Computed values

When a Mn substitutional in Si (charge 0, spin 3/2, about C3v symmetry, nucleus: Si with 4 Si at 2.33 to 2.36 Å, 3.96 Å from the atom with the most spin, mean of 3 alike) is calculated with DD-PBE0 on HSE06 geometries (remark: may be spin-contaminated; the isotropic part lacks core polarization), the isotropic ²⁹Si hyperfine parameter A_iso is -7.85 MHz and the ²⁹Si anisotropic hyperfine parameter b (with A∥ = a + 2b) is -1.02 MHz.